crystal	symmetry	system	method	remark	result
GaSb3S3Te3	Pm	-1.5% uniaxial strain along [010], other dimensions held	r2SCAN+D3(BJ)	-	elastic strain energy 2.060 meV per atom; uniaxial stress σ (positive in tension) -1.554 GPa
NaNbS<sub>2</sub>	P-6m2, hexagonal	-1% (0001) biaxial strain	PET-OMat-S (machine-learned potential)	-	elastic strain energy 2.101 meV per atom; average of the two in-plane principal stresses (tension taken as positive) -1.857 GPa
CdZnS2	P-4m2	+0.8% biaxial strain in the (110) plane	Stillinger-Weber (force field)	-	elastic strain energy 0.895 meV per atom; average of the two in-plane principal stresses (tension taken as positive) 0.800 GPa
TiAg<sub>6</sub>Al<sub>5</sub>	Cmmm, orthorhombic	+0.5% (001) biaxial strain	EAM (force field)	-	elastic strain energy 0.222 meV per atom; average of the two in-plane principal stresses (tension taken as positive) 0.418 GPa
scheelite SrWO<sub>4</sub>	-	under uniaxial strain of +3% in the [110] direction	DFT (PBEsol)	-	elastic strain energy 3.316 meV per atom; uniaxial stress σ (positive in tension) 2.465 GPa
Na<sub>3</sub>Sc<sub>3</sub>Ga<sub>2</sub>N<sub>6</sub>	P-6, hexagonal	+1.6% (0001) biaxial strain	SevenNet-l3i5 (machine-learned potential)	-	elastic strain energy 2.402 meV per atom; average of the two in-plane principal stresses (tension taken as positive) 1.688 GPa
CuAu-type InGaP<sub>2</sub>	-	-1.2% (001) biaxial strain	CHGNet 0.3.0 (machine-learned potential)	-	elastic strain energy 0.803 meV per atom; average of the two in-plane principal stresses (tension taken as positive) -0.441 GPa
L10 TiIr	-	under uniaxial strain of -1.6% in the [001] direction	WC	doubtful	elastic strain energy 3.235 meV per atom